amorphous SiO2 with 4.1 OH per nm², reaction O-H* + Ru(PhEt)(Et-chd) → O-Ru(PhEt)(Et-chd·H)* (Ru(PhEt)(Et-chd) = (1-ethyl-1,4-cyclohexadiene)(ethylbenzene)ruthenium) at a full inhibitor layer of (dimethylamino)trimethylsilane (bound by SiMe3(NMe2) + H* → SiC3H9* + C2H7N; 2.8 per nm²), 1.45 nm² cell / rev-vdW-DF2//r2SCAN+rVV10 (remark: not checked against measurements; a higher saddle may lie on the way; a spectator ligand has slipped on or left its metal; an unconfirmed saddle; one patch of a glass that a learned potential made; the slab has a lower form) / transition-state energy (relative to the separated reactants) 3.26 eV / shift of the transition-state energy by the inhibitor (inhibited less uninhibited surface, each at its best site) 3.90 eV
HfO2 (hafnium(IV) oxide) (space group Pca21), substitutional Ta on the Hf site / G0W0 from r2SCAN + r2SCAN relaxation energies (remark: spin-orbit coupling matters here, and is left out; less sure for a partly filled d or f shell; the host's gap may be too narrow; not converged with the cell's size; not checked against measurements) / transition level above valence band (+1/0) 4.77 eV
isolated neutral Ga–Ru atom pair, lowest electronic state found, classical scattering by the repulsive part of the potential, Ru striking Ga at rest, by laboratory energy / scalar-relativistic r2SCAN (remark: not checked against measurements) / nuclear stopping cross section (at 245 eV) 499 eV Å² / nuclear stopping cross section (at 735 eV) 943 eV Å² / nuclear stopping cross section (at 2450 eV) 1720 eV Å² / nuclear stopping cross section (at 7349 eV) 2810 eV Å²
gas-phase reaction GeCl3 → GeCl2 + Cl / a collision-limit estimate on CCSD(T)//PBE0-D3(BJ) (remark: not checked against measurements) / log10 of an upper bound on the high-pressure rate constant in s⁻¹ (200 °C) -2.8 / log10 of an upper bound on the high-pressure rate constant in s⁻¹ (300 °C) 0.5 / log10 of an upper bound on the high-pressure rate constant in s⁻¹ (400 °C) 2.8
C (space group Fd-3m), interstitial C next to interstitial C, charge +1, spin 1/2, about C2h symmetry, nucleus: C with 3 C at 1.33 to 1.35 Å, part of the defect and with the most spin, mean of 2 alike / r2SCAN on HSE06 geometries / net spin on the atom (in its Voronoi cell) 0.303 electrons
amorphous In-Ga-Zn-O (In:Ga:Zn = 2:2:1), O atom (neighbours Ga at 1.84 Å (which has 4 O), Ga at 1.90 Å (5 O), In at 2.34 Å (6 O)), defect-free, quenched sample 1, 1 eV broadening, energy scale calibrated to ZnO's measured peak / r2SCAN with half a core hole (remark: such values missed their lab check; a learned potential made the glass) / onset of the O K-edge absorption (where the cross-section reaches 0.25 Mb) 532.41 eV / centroid of the O K-edge absorption (over 528 to 548 eV) 538.61 eV / peak energy of the O K-edge absorption (1st of 2 peaks) 534.5 eV / peak energy of the O K-edge absorption (2nd of 2 peaks) 537.7 eV
amorphous In-Ga-Zn oxide (In:Ga:Zn = 3:2:1), O atom (bonded to 2 In and 1 Ga at 1.91 to 2.11 Å), defect-free, quenched sample 1 / r2SCAN (remark: such values missed their lab check; a learned potential made the glass) / quadrupole coupling C_Q of ¹⁷O 6.03 MHz / field-gradient asymmetry η 0.41
a-Si:H with 10 at.% H (H12Si108 model), reaction Si-Si + NH3 → Si-NH2 + H-Si of one molecule with one Si-Si bond, at one 2.36 Å bond picked as typical, with the attacked Si bonded to 4 Si, and the leaving Si to 4 Si at angles of 88°, 102° and 111° to the bond / r2SCAN+rVV10 (remark: barely checked against measurements; a learned potential made the glass; other bonds change too; probably about 0.2 eV too low, to judge by coupled cluster on molecules; includes the molecule's move from another atom, where it may react more easily; a higher saddle may lie on the way) / activation barrier (from the molecule's lowest state beside the bond) 2.03 eV
adsorbate-free CoSi2(111) cut to expose an intact Si-Co-Si sandwich layer, N atom (bonded to 2 C and Si, and to Si of the surface; one of 2 alike) of intact adsorbed SiH(NMe2)3, coverage 0.91 per nm² / RPBE ΔSCF on r2SCAN+rVV10 geometries (remark: its lab check passed, but had no case like this; at best metastable, as a reacted form is lower; the hole is probably overscreened in this small cell) / core-level N 1s binding energy (from the Fermi level, calibrated to one measured line) 400.17 eV
W(CH3C(CH2)(CH3)N)((CH3)3CN) adsorbed on Si-terminated tetragonal WSi2(112) / rev-vdW-DF2 / shortest bond from adsorbate W to surface Si 2.56 Å / shortest bond from adsorbate W to surface W 3.24 Å / shortest bond from adsorbate C to surface Si 1.92 Å / shortest bond from adsorbate N to surface Si 1.80 Å / longest C-C bond length within the adsorbate 1.56 Å / longest W-N bond length within the adsorbate 1.99 Å
bare Mo(110), reaction [C4H10O3P]* + Mo(cht)(CO)3 → [C4H10O3P]Mo(cht)(CO)2* + CO (Mo(cht)(CO)3 = tricarbonyl(cycloheptatriene)molybdenum) at a full inhibitor layer of butylphosphonic acid (bound by BuPO3H2 → PC4H10O3* + ½ H2; 5.9 per nm²), 1.54 nm² cell, gas at 10 Pa / transition-state theory on optB88-vdW//r2SCAN+rVV10 (remark: not checked against measurements; from a constrained structure, not a true saddle; with estimated vibrations) / log10 of the rate constant of the reaction from the adsorbed state in s⁻¹ (250 °C) -56.6
isolated neutral Ga–Cd atom pair, lowest electronic state found, positive if the Cd end is positive / scalar-relativistic r2SCAN / dipole moment (2.2 Å apart) 0.59 D / dipole moment (2.4 Å apart) 0.63 D / dipole moment (2.6 Å apart) 0.64 D
tetragonal (P42/nmc) Hf0.5Zr0.5O2 with Nd on 18.8% of the cation sites and compensating vacancies on 4.69% of the O sites, stress-free, one quasi-random Hf13Zr13Nd6O61 cell / HSE06 on r2SCAN+rVV10 geometries (remark: not checked against measurements; the tetragonal cell is distorted, and is tetragonal only on average; nearer to cubic than to tetragonal; 4f levels left out) / calculated band gap (counting any defect levels) 5.33 eV
the reaction BCl2* → BCl* + Cl* on Cu(111) / harmonic transition-state theory on r2SCAN+rVV10//rev-vdW-DF2 (remark: the same calculation in rev-vdW-DF2 missed its lab check on barriers) / log10 of the forward rate constant in s⁻¹ (200 °C) 11.0 / log10 of the forward rate constant in s⁻¹ (300 °C) 11.3 / log10 of the forward rate constant in s⁻¹ (400 °C) 11.5 / log10 of the backward rate constant in s⁻¹ (300 °C, per site at unit coverages) 6.3
Pca2₁ ZrO2 with 6.25% Sc on cation sites, compensated by vacancies on 1.56% of O sites, (111) film at +2% biaxial strain, one quasi-random Zr30Sc2O63 cell, uniform polarization reversal through the tetragonal structure / LDA (remark: not checked against measurements) / switching barrier 22.8 meV per formula unit / energy of the reversed state relative to the start, with the dopants left in place 7.3 meV per formula unit / spontaneous polarization (half the charge switched along c) 46.9 μC/cm²
gas-phase reaction Sc(acac)3 → Sc(acac)2 + acac, acac: acetylacetonate / a collision-limit estimate on PBE0-D3(BJ) with Lindemann falloff (remark: not checked against measurements) / log10 of an upper bound on the rate constant in s⁻¹ (300 °C, in 100 Pa of N2) -19.1
Si (elemental silicon), defect pair of interstitial C and interstitial O, charge +1, spin 1/2, about Cs symmetry, nucleus: Si with 1 C at 1.81 Å and 3 Si at 2.34 to 2.39 Å, 1.81 Å from the atom with the most spin / DD-PBE0 on HSE06 geometries (remark: sensitive to the k-mesh; rough, as it's sensitive to the k-mesh; the isotropic part lacks core polarization) / isotropic ²⁹Si hyperfine coupling a 22.3 MHz / axial ²⁹Si hyperfine coupling b (A∥ = a + 2b) -2.14 MHz
a-InGaZnO4, O atom (bonded to 1 In, 1 Ga and 2 Zn; 3.38 Å from the defect) at an O vacancy holding one H (charge -1; as H on metal; the missing O was bonded to 1 In, 1 Ga and 1 Zn; nearest metals In at 1.9 Å, Ga at 2.1 Å, Zn at 2.1 Å, Ga at 2.8 Å and Ga at 3.2 Å) / r2SCAN (remark: such values missed their lab check; a learned potential made the glass; it may ionize in a larger cell; metals trap two of the electrons, and in HSE06 such forms are almost never as stable as charge +1) / quadrupole coupling C_Q of ¹⁷O -2.14 MHz / field-gradient asymmetry η 0.08
amorphous In-Zn oxide (In:Zn = 1:3), In atom (neighbours O at 2.14, 2.15, 2.16, 2.18, 2.39 and 2.46 Å; H at 2.13 Å; nearest metal Zn at 2.99 Å; 2.13 Å from the defect) at interstitial H (charge 0; as H on metal; nearest metals Zn at 1.7 Å, Zn at 1.9 Å, In at 2.1 Å, In at 2.7 Å and Zn at 3.1 Å) / r2SCAN (remark: a learned potential made the glass; the structure isn't a minimum in HSE06; this method's Ga and In couplings were 30 to 70% too small in two measured radicals; the isotropic part lacks core polarization; this form is never the stable one in HSE06) / isotropic ¹¹⁵In hyperfine coupling -117 MHz / principal ¹¹⁵In hyperfine value (smallest in size) -96.0 MHz / principal ¹¹⁵In hyperfine value (middle in size) -126 MHz / principal ¹¹⁵In hyperfine value (largest in size) -128 MHz
gas-phase DEA pathway from ZrCl(NH2)3 to the fragment anion NH2⁻ and its neutral counterpart ZrCl(NH2)2 / CCSD(T)//ωB97X-D3(BJ) (remark: not checked against measurements) / thermochemical threshold energy at 0 K 3.55 eV
breaking of the Si-O bond in a cluster model of SiO2, Si(OSiH3)2F-OSiH3, on reaction with OH⁻ in the aqueous phase, 3 further explicit waters, etchant at 1 mol/L, associative path / PBE0-D3(BJ)/SMD//B3LYP-D4 (remark: this method missed its lab check; no saddle was found, so a constrained structure stands in for it) / Gibbs energy of the first transition state relative to the separated reactants (Si-O forms, 25 °C) 46.5 kJ/mol
conversion of CH3C(O)OOH and GeH(SiH3)3 to CH3COOH and Ge(OH)(SiH3)3 in an aqueous medium, undissociated molecules at 1 mol/L in pure water, no explicit solvent / DLPNO-CCSD(T)/CBS//B3LYP-D4 plus ωB97M-V/SMD solvation (remark: checked against only a few measurements) / Gibbs energy of reaction at 25 °C -349.4 kJ/mol
regular Si-O bond near the interface of SiO2 on the polar faces of 4H-SiC, 1.7 Å into the amorphous SiO2 from interface 1, the Si face, (0001), of 4H-SiC against SiO2, total charge 0, reaction: Si-O + H2 → Si-H + H-O / r2SCAN + transition-state theory with a kT/h prefactor (remark: one path at one site in one model; not checked against measurements) / log10 of the zero-point-corrected forward rate per second (at 125 °C) -25.7 / log10 of the zero-point-corrected forward rate per second (at 400 °C) -9.7 / log10 of the zero-point-corrected reverse rate per second (at 125 °C) 0.0 / log10 of the zero-point-corrected reverse rate per second (at 400 °C) 5.5
gaseous Ir(allyl)(CO)2, name: (allyl)dicarbonyliridium / ωB97M-V//ωB97X-D3(BJ) (remark: not checked against measurements) / vertical ionization energy 8.02 eV / adiabatic ionization energy 7.83 eV / vertical electron affinity 0.27 eV / adiabatic electron affinity 0.55 eV / anion vertical detachment energy 0.83 eV